DFT results

Ge on Al's site in rhombohedral LaAlO3 (R-3c) (with the pure elements as reservoirs) was studied in r2SCAN with HSE06 band edges (remark: not checked against measurements), where its defect formation energy E^f for a mid-gap Fermi level equals 3.99 eV and its favoured charge state with the Fermi energy at the middle of the band gap equals 1 e.

The etch step (*O)3SiF + HF(g) + MeOH(g) → (*O)2SiF2 + *OH + CH3OH(g) (HF breaking the Si-O back bond, with MeOH as the proton's relay) on amorphous SiO2 with a surface OH concentration of 4.1 × 10¹⁴ cm⁻² (at the Si that starts bonded to F at 1.58, O at 1.60, O at 1.61 and O at 1.63 Å, whose 1.63 Å bond breaks, 1.45 nm² cell) was studied in transition-state theory on HSE06-D3(BJ)//r2SCAN+rVV10 (remark: r2SCAN+rVV10 missed its lab check on barriers; one patch of a glass that a learned potential made; one site of one small amorphous model; the reference surface relaxed to a lower form; the surface is metastable, as it has a lower form), where its log base 10 of the per-second reaction rate constant of the adsorbed species at 25 °C equals -0.5, its log base 10 of the per-second reaction rate constant of the adsorbed species at 250 °C equals 4.8 and its log base 10 of the per-second reaction rate constant of the adsorbed species at 600 °C equals 7.5.

Within r2SCAN with a full core hole, an O atom (neighbours Ga at 1.84 Å (which has 4 O), Zn at 1.96 Å (4 O), In at 2.16 Å (5 O), Zn at 2.18 Å (5 O)) in low-density amorphous structure of InGaZnO4 at 5.53 grams per cubic centimetre (defect-free, quenched sample 6, 1 eV broadening, energy scale calibrated to ZnO's measured peak) (remark: such values missed their lab check; a learned potential made the glass) is found to have an O K-edge absorption onset at a cross section of 0.25 Mb of 532.48 eV, a center of gravity of the O K-edge absorption from 528 to 548 eV of 538.63 eV, an O K-edge XAS peak position (1st of 2 peaks) of 535.5 eV and an O K-edge NEXAFS peak energy (2nd peak out of 2) of 543.3 eV.

Within HSE06 on r2SCAN geometries, an O atom (neighbours Zn at 2.11 Å (which has 5 O), Zn at 2.16 Å (4 O), In at 2.17 Å (5 O), In at 2.18 Å (3 O); 2.62 Å from the defect) at an O vacancy (charge 0; the missing O was bonded to 2 In and 1 Zn; nearest metals In at 1.2 Å, In at 2.1 Å, Zn at 2.2 Å, Zn at 3.1 Å and In at 3.4 Å) in amorphous In-Zn-O with In:Zn = 5:1 (remark: such values missed their lab check; a learned potential made the glass) is found to have a nuclear quadrupole coupling constant C_Q of ¹⁷O of -4.94 MHz and a quadrupolar asymmetry of 0.04.

A C atom (in C6H16NSi; bonded to 3 H and C; one of 4 alike) of the adsorbed product of the step SiH3* → SiH2* + H* (earlier: SiH3(NiPr2) dissociates at its bond to NiPr2) on clean (0001) face of Al2O3 in the alpha phase (coverage 0.73 per nm²) was studied in r2SCAN+rVV10 (remark: the product may have lower forms), where its internuclear distance of the carbon-hydrogen bond equals 1.09 Å, its internuclear distance of the carbon-carbon bond equals 1.53 Å and its vertical offset Δz from the highest non-H atom of the pre-adsorption surface equals 2.9 Å.

Within r2SCAN+rVV10, V_S + F near the interface of amorphous HfO2 on single-layer WS2 (1.5 Å into the monolayer WS2 from interface 1) (remark: one site in one model; includes a wider rearrangement of the stack; its depth differs with its charge; the same calculation in HSE06 missed its lab check) is found to have a (0/-2) charge transition level above the VBM of monolayer WS2 of 1.55 eV.

An In atom (with a share of the trapped electrons; neighbours O at 2.09, 2.14, 2.21 and 2.22 Å; nearest metal In at 3.16 Å; 4.34 Å from the defect) at interstitial H (charge -1; as a hydroxyl; nearest metals In at 2.5 Å, In at 2.7 Å, In at 2.8 Å, In at 2.9 Å and In at 2.9 Å) in amorphous In2O3 was studied in HSE06 ΔSCF on r2SCAN geometries (remark: not checked against measurements; a learned potential made the glass; it may ionize in a larger cell; metals trap two of the electrons, and in HSE06 such forms are almost never as stable as charge +1; includes a lasting rearrangement of the glass; without the cell's charged background, about 0.2 eV higher per unit of positive charge), where its In 3d BE shift vs. mean In BE of the defect-free film equals -0.40 eV.

A Zn atom (bonded to 4 O; 2.37 Å from the defect) at interstitial H (charge -1; as a hydroxyl; nearest metals Zn at 2.3 Å, Zn at 2.4 Å, Zn at 2.6 Å, Zn at 2.7 Å and Ga at 3.0 Å) in amorphous Ga-Zn oxide (Ga:Zn = 1:2) was studied in DFT-r2SCAN (remark: such values missed their lab check; a learned potential made the glass; metals trap two of the electrons, and in HSE06 such forms are almost never as stable as charge +1; includes a lasting rearrangement of the glass), where its ⁶⁷Zn quadrupole coupling C_Q (eQV_zz/h) equals 15.9 MHz and its quadrupolar asymmetry equals 0.18.

Within HSE06 on r2SCAN geometries, the P-4m2 phase of GaAlAs2 with selenium substituted for 3.12% of its arsenic atoms (6.8×10²⁰ dopants per cm³) (ordered alloy, periodic array of neutral dopants, at the undoped r2SCAN lattice, no spin-orbit coupling) (remark: not checked against measurements; the sampled k-points may miss some valleys) is found to have an E_F − E_CBM of 0.421 eV.

An In atom (neighbours O at 2.10, 2.17, 2.24 and 2.35 Å; nearest metal In at 3.16 Å; 2.08 Å from the defect) with the most spin in its sphere at an O vacancy holding one H (charge 0; as H on metal; the missing O was bonded to 2 In and 1 Ga; nearest metals In at 2.1 Å, Ga at 2.2 Å, In at 2.4 Å, Zn at 3.8 Å and In at 3.9 Å) in amorphous In-Ga-Zn oxide (In:Ga:Zn = 10:1:1) was studied in DFT-r2SCAN (remark: not checked against measurements; a learned potential made the glass; it may ionize in a larger cell; this method's Ga and In couplings were 30 to 70% too small in two measured radicals; the isotropic part lacks core polarization; this form is never the stable one in HSE06), where its isotropic hyperfine interaction with the indium-115 nucleus equals 5055 MHz, its weakest principal hyperfine coupling to the indium-115 nucleus equals 4973 MHz, its principal ¹¹⁵In hyperfine coupling constant of intermediate magnitude equals 4975 MHz and its largest-magnitude eigenvalue of the In-115 hyperfine matrix equals 5217 MHz.

zinc blende ZnO with Na on 8.33% of the cation sites and In on 8.33% of the cation sites (stress-free, one quasi-random Zn40Na4In4O48 cell) was studied in DFT (LDA) (remark: not checked against measurements), where its lattice constant a equals 4.558 Å.

A Ga atom (bonded to 5 O; 3.59 Å from the defect) at an O vacancy (charge 0; the missing O was bonded to 2 Ga; nearest metals Ga at 1.4 Å, Ga at 1.6 Å, Ga at 2.7 Å, Ga at 3.6 Å and Ga at 3.6 Å) in non-crystalline Ga2O3 was studied in LAK on r2SCAN geometries (remark: such values missed their lab check; a learned potential made the glass; the sign means little, as η is near 1), where its nuclear quadrupole coupling constant C_Q of ⁷¹Ga equals -16.2 MHz.

the aqueous equilibrium [As(C2H4NO2)(OH)5]⁻ ⇌ [AsO3(C2H4NO2)]²⁻ + 2 H2O + H⁺ (ligand, in any protonation state: glycinate) was studied in ωB97M-V/C-PCM//B3LYP-D4 with no outer waters and a literature proton hydration energy (remark: the same calculation in ωB97M-V/SMD missed its lab check), where its pKa (25 °C) equals 14.1.

The reaction Si-H + HBr → Si-Br + H2 of one molecule with one Si-H bond in amorphous SiC:H with a hydrogen content of 42 at.% (simulation cell Si40C44H60) (at one 1.49 Å bond picked for a low transition state, with the attacked Si bonded to 1 H and 3 C, and the leaving H to 1 Si) was studied in transition-state theory on r2SCAN+rVV10 (remark: not checked against measurements; the glass is a bond-switching model; no tunnelling or back reaction), where its log10 of the attempt frequency in s⁻¹ at 25 °C, including the zero-point energy factor equals 13.0, its log10 of the reaction rate constant k in s⁻¹ at 400 °C, starting from the molecular precursor state beside the bond equals 8.4, its decadic logarithm of the rate in s⁻¹, normalised per bond, with the dissolved molecules in equilibrium with 1 bar of gas at 400 °C equals 0.9, its log10 of the attempt frequency in s⁻¹ at 400 °C, including the zero-point energy factor equals 13.1, its log10 of the reaction rate constant k in s⁻¹ at 900 °C, starting from the molecular precursor state beside the bond equals 10.5 and its decadic logarithm of the rate in s⁻¹, normalised per bond, with the dissolved molecules in equilibrium with 1 bar of gas at 900 °C equals 3.2.

aqueous [Sr(C3H3O4)(H2O)6]⁺ (dodecahedral, singlet, ligand bound by 2 carboxyl O, protonated at carboxyl O; ligand, in any protonation state: malonate) was studied in B3LYP-D4/C-PCM with no outer waters, where its oxygen–hydrogen bond length for the most positive hydrogen equals 0.969 Å, its ZPE equals 536.1 kJ mol⁻¹ and its number of atoms directly bonded to the strontium atom equals 8.

AlN (wurtzite), Sr content 25% and Ge content 25% of cation sites (stress-free, one quasi-random Al24Sr12Ge12N48 cell, single domain) was studied in DFT-r2SCAN (remark: not checked against measurements), where its piezoelectric modulus e33 equals 0.62 C m⁻², its piezoelectric modulus e31 equals -0.32 C m⁻², its piezoelectric modulus e15 equals -0.22 C m⁻² and its e31,f equals -0.54 C m⁻².

Y on Hf's site next to a vacancy of O in HfO2 (Pca21) (charge 0, spin 1/2, on the O site with 3 Hf at a mean 2.10 Å, about C1 symmetry, nucleus: Y with 7 O at 2.21 to 3.01 Å, part of the defect, 3.79 Å from the atom with the most spin) was studied in r2SCAN on HSE06 geometries (remark: the electron may be partly the host's own), where its local spin population from Voronoi analysis equals 0.202 electrons.

interphase-boundary diffusion of Mo along coincidence-matched Ru(0001)/Ti-terminated TiN(111) (matched at 16:13 surface cells, rotated by 13.9°, TiN strained by 0.3% and 0.3%) was studied in DFT-r2SCAN (remark: this method missed its lab check; an idealized interface), where its Q = E_f + E_m along [2-1-10] (E_f = 0 if no defect must form) equals 4.20 eV, its Q = E_f + E_m along [01-10] (E_f = 0 if no defect must form) equals 4.20 eV, its minimum activation energy over directions, referenced to bulk diffusion equals -1.06 eV and its E_a,gb(min) − E_a,bulk + ΔE_seg equals -1.17 eV.

The recoil ejection of AlF from the surface of AlN(0001), with NH2 on three in four of the top Al atoms and NH3 on the rest, then modified (NH2 replaced by F: 1.0 per nm²) (kick along the outward normal to the group AlF as a whole, which has 3 Al-N bonds to the surface and whose Al lies 2.52 Å below the highest atom, 1.00 nm² cell at 0 K) was studied in r2SCAN+rVV10 on r2SCAN geometries (remark: not checked against measurements), where its ΔE for removal of neutral AlF to infinity (all atoms frozen) equals 10.22 eV.

Rh(C2H4)2(acac) adsorbed on Rh(211) precovered with 1.7 acac per nm² (1.78 nm² cell, acac: acetylacetonate) was studied in rev-vdW-DF2, where its shortest rhodium-rhodium bond from adsorbate to surface equals 3.12 Å, its nearest-neighbour C_ads–Rh_surf distance equals 2.15 Å, its nearest-neighbour O_ads–Rh_surf distance equals 2.15 Å, its longest intra-adsorbate Rh-C bond length equals 2.13 Å, its longest C–C bond in the adsorbed species equals 1.51 Å and its longest intra-adsorbate Rh-O bond length equals 2.09 Å.

the reaction Co(tmeda)Cl2(g) + 3 SiH2I2(g) → CoSi2(s) + tmeda(g) + SiCl2(g) + 3 H2(g) + 3 I2(g) (tmeda: tetramethylethylenediamine) was studied in optB88-vdW//rev-vdW-DF2 (remark: this method missed its lab check, putting depositions too far uphill), where its reaction energy without zero-point or thermal corrections equals 3.13 eV, its reaction Gibbs energy at 200 °C with all gaseous species at partial pressures of 1 bar equals 0.73 eV, its reaction Gibbs energy at 300 °C with all gaseous species at partial pressures of 1 bar equals 0.29 eV and its reaction Gibbs energy at 400 °C with all gaseous species at partial pressures of 1 bar equals -0.15 eV.

The reaction Si-Si + HCl → Si-Cl + H-Si of one molecule with one Si-Si bond in x = 1.5 composition of a-SiOₓ modeled by Si44O66 (at one 2.31 Å bond picked as typical, with the attacked Si bonded to 1 O and 3 Si, and the leaving Si to 3 O and 1 Si at angles of 105°, 111° and 116° to the bond) was studied in r2SCAN+rVV10 (remark: this method missed its lab check on reaction energies; the glass is a bond-switching model), where its reaction free energy ΔG (T = 25 °C, p = 1 bar for each gas) equals 0.62 eV, its reaction free energy ΔG (T = 400 °C, p = 1 bar for each gas) equals 1.21 eV and its reaction free energy ΔG (T = 900 °C, p = 1 bar for each gas) equals 1.98 eV.

Within DFT-HSE06, Mg on Ga's site next to Mg on Ga's site in wurtzite GaN (P63mc) (charge -1, spin 1/2, about Cs symmetry, nucleus: Mg with 4 N at 2.01 to 2.10 Å, part of the defect, 2.1 Å from the atom with the most spin) (remark: the isotropic part lacks core polarization) is found to have a magnesium-25 hyperfine interaction along the principal axis of weakest coupling of 1.56 MHz, a ²⁵Mg principal hyperfine coupling constant of intermediate magnitude of 5.86 MHz and a largest-magnitude ²⁵Mg A-tensor eigenvalue of 5.99 MHz.

the product complex of the gas-phase ligand exchange Ni(CH2CHCH2)Cp + SiCl4 → NiCpCl + SiCl3CH2CHCH2 (singlet) was studied in ωB97X-D3(BJ), where its nickel–carbon distance for the bond that the reaction cleaves equals 2.02 Å, its Ni-C Mayer bond order (bond broken by the reaction) equals 1.20, its silicon–chlorine distance for the bond that the reaction cleaves equals 4.09 Å, its Si-Cl Mayer bond order (bond broken by the reaction) equals 0.00, its nickel–chlorine distance for the bond that the reaction forms equals 2.17 Å and its Mayer bond order for the nickel–chlorine bond established in the course of the reaction equals 0.86.